DFT results

Compound & Symmetry & Case & Theory & Remark & Result \\
\hline
calcium strontium oxide Ca2SrO3 & P-3m1 & - & DFT-r2SCAN & without LO-TO splitting & highest-frequency Γ mode without LO–TO splitting 504 cm⁻¹ \\
V3WGa2C2 & P3m1 & - & DFT-PBEsol & - & room-temperature resistivity 19.3 micro-ohm cm \\
Sb2Se & P4/nmm & - & DFT (LDA) & without LO-TO splitting & highest-frequency Γ mode without LO–TO splitting 156 cm⁻¹ \\
SrCaZrPbO6 & R3 & - & DFT-r2SCAN & - & length of lattice vector a 5.811 Å; c-axis lattice parameter 14.40 Å; calculated density 6.174 g/cm^3; average nearest-neighbour interatomic distance 2.163 Å; shortest Ca–neighbor distance in the first coordination shell 2.382 Å; longest Ca–neighbour distance in the first coordination sphere 2.472 Å \\
Ti2TaGe3 & Pmmm & - & PBEsol+DMFT & - & max. long-lived d moment (PM state) 0.188 μB; maximum equal-time d-shell moment 1.611 μB; quasiparticle mass renormalization 1.124 \\
scandium indium aluminum nitride Sc2InAl3N6 & Pm & - & DFT-HSE06 & - & average bond length from Al to its 6 closest atoms 2.090 Å \\
TaIr2Cu intermetallic & I4/mmm & +0.8% equibiaxial strain in (001) & r2SCAN+SOC & - & volume 14.5 Å3/atom \\
ordered Cs0.5Rb0.5AuClF2 & Cm & - & rev-vdW-DF2 & - & theoretical band-gap energy 0.91 eV \\